orthorhombic BiAgCs2 in Cmcm by DFT-r2SCAN → density 5.44 g/cm³, energy above competing phases -18 meV/atom, cohesive energy 2.06 eV/atom
tetragonal Sn5In3Li3 in P-42m by r²SCAN+rVV10 → density 5.37 g/cm³, energy above competing phases 27 meV/atom, cohesive energy 2.93 eV/atom, states at Fermi level 0.06 per eV per atom
triclinic Nb2FeO7 in P-1 by r²SCAN+U+rVV10 → density 5.07 g/cm³, energy above competing phases 51 meV/atom
orthorhombic Zr3PbO2 in Cmcm by r²SCAN+rVV10 → density 7.91 g/cm³, energy above competing phases 161 meV/atom, cohesive energy 6.41 eV/atom, states at Fermi level 0.55 per eV per atom
orthorhombic AlMn3As3 in Pnma by r²SCAN+rVV10 → density 5.41 g/cm³, energy above competing phases 129 meV/atom, cohesive energy 3.67 eV/atom
Nb2FeCo in P2/c by DFT-r2SCAN → density 8.46 g/cm³, energy above competing phases 28 meV/atom, cohesive energy 5.65 eV/atom, states at Fermi level 0.80 per eV per atom
monoclinic NiZnLa2S6 in Pc by r²SCAN+rVV10 → density 4.63 g/cm³, energy above competing phases 104 meV/atom, cohesive energy 4.86 eV/atom, states at Fermi level 0.15 per eV per atom
orthorhombic SnCa3O4 in Amm2 by DFT-r2SCAN → density 4.26 g/cm³, energy above competing phases 62 meV/atom, cohesive energy 5.35 eV/atom, states at Fermi level 0.05 per eV per atom
CaMnZnP2 in P3m1 by DFT-r2SCAN → density 3.84 g/cm³, energy above competing phases 10 meV/atom, cohesive energy 3.62 eV/atom
monoclinic HfCu3O5 in C2/m by DFT-r2SCAN → density 7.53 g/cm³, energy above competing phases 213 meV/atom, cohesive energy 5.15 eV/atom, states at Fermi level 0.05 per eV per atom
Li4Cu5O10 in C2/m by DFT-r2SCAN → density 4.59 g/cm³, energy above competing phases 81 meV/atom, cohesive energy 3.93 eV/atom
orthorhombic Ti5Si2O in Pnma by DFT-r2SCAN → density 4.63 g/cm³, energy above competing phases 48 meV/atom, cohesive energy 5.67 eV/atom, states at Fermi level 0.46 per eV per atom
rhombohedral IrScS3 in R-3 by r²SCAN+rVV10 → density 5.69 g/cm³, energy above competing phases 62 meV/atom, cohesive energy 5.51 eV/atom
tetragonal MoMgO in P4/nmm by DFT-r2SCAN → density 6.49 g/cm³, energy above competing phases 64 meV/atom, cohesive energy 5.31 eV/atom, states at Fermi level 0.23 per eV per atom
hexagonal AuTa6C5 in P6_3/mmc by DFT-r2SCAN → density 15.07 g/cm³, cohesive energy 8.06 eV/atom, states at Fermi level 0.34 per eV per atom
trigonal AlCu5O4 in P-3m1 by DFT-r2SCAN → density 6.00 g/cm³, energy above competing phases 81 meV/atom, cohesive energy 4.58 eV/atom
trigonal Pd5As3 in P3_121 by r²SCAN+rVV10 → density 9.63 g/cm³, energy above competing phases 58 meV/atom, cohesive energy 4.25 eV/atom, states at Fermi level 0.51 per eV per atom
trigonal Sc2Si5Sb3 in P3m1, no spin by r²SCAN+rVV10 → density 4.19 g/cm³, cohesive energy 4.42 eV/atom, states at Fermi level 0.15 per eV per atom
orthorhombic Y2Ba2S5 in Pmc2_1 by DFT-r2SCAN → density 4.13 g/cm³, energy above competing phases 54 meV/atom, cohesive energy 5.43 eV/atom
monoclinic V2MgSe4 in Cm by r²SCAN+rVV10 → density 5.20 g/cm³, energy above competing phases 81 meV/atom, cohesive energy 4.27 eV/atom, states at Fermi level 0.44 per eV per atom
cubic praseodymium trihydride in P2_13 by DFT-r2SCAN → density 5.68 g/cm³; vs observed: PrH3 (fcc, Fm-3m): density 5.81 g/cm³
orthorhombic manganese aluminum oxide in Pnma by r²SCAN+U → density 3.90 g/cm³; vs observed: MnAl2O4 (spinel, Fd-3m): density 4.04 g/cm³ (X-ray density)
Ti4Mn2InAl in P-4m2 by DFT-r2SCAN → density 5.56 g/cm³, energy above competing phases 4 meV/atom, cohesive energy 4.21 eV/atom, states at Fermi level 0.08 per eV per atom
hexagonal SnRbSb in P6_3mc by DFT-r2SCAN → density 4.60 g/cm³, energy above competing phases -30 meV/atom, cohesive energy 2.60 eV/atom
monoclinic LaCBr in C2/m by r²SCAN+rVV10 → density 5.07 g/cm³, energy above competing phases 24 meV/atom, cohesive energy 5.79 eV/atom, states at Fermi level 0.38 per eV per atom
monoclinic WSnHfSe6 in P2_1/m by r²SCAN+rVV10 → density 7.26 g/cm³, energy above competing phases 113 meV/atom, cohesive energy 4.62 eV/atom, states at Fermi level 0.20 per eV per atom
AgCuZr2N2S2 in Pm by DFT-r2SCAN → density 5.56 g/cm³, energy above competing phases 63 meV/atom, cohesive energy 5.45 eV/atom
orthorhombic FeP3N6 in Ibam by r²SCAN+rVV10 → density 3.62 g/cm³, cohesive energy 4.89 eV/atom
ZnNiFeGaO5 in P3m1 by r²SCAN+U → density 5.78 g/cm³, energy above competing phases 119 meV/atom
triclinic WCu3Se5 in P-1 by r²SCAN+rVV10 → density 7.04 g/cm³, energy above competing phases 14 meV/atom, cohesive energy 4.13 eV/atom, states at Fermi level 0.44 per eV per atom
orthorhombic FeMnTe2 in Pmma by r²SCAN+rVV10 → density 6.66 g/cm³, energy above competing phases 114 meV/atom, cohesive energy 3.57 eV/atom
tetragonal ZrFeF7 in P4/mbm by r²SCAN+U+rVV10 → density 3.95 g/cm³, energy above competing phases 96 meV/atom